RhVO4 (rhodium orthovanadate) [I4_1md, #109]
functional: Meep, on r²SCAN+U with the gap of HSE06
wire-grid ER (365 nm): 19.0 dB
wire-grid pass-axis transmission (365 nm): 66 %

Li2In2AlGe2As [Cc, #9]
functional: Meep, on r²SCAN with the gap of HSE06
wire-grid ER (365 nm): 61.8 dB
wire-grid pass-axis transmission (365 nm): 57 %

Ti-W-Re compound Ti2WRe5 [R-3m, #166]
functional: Meep, on r²SCAN
wire-grid ER (365 nm): 45.4 dB
wire-grid pass-axis transmission (365 nm): 61 %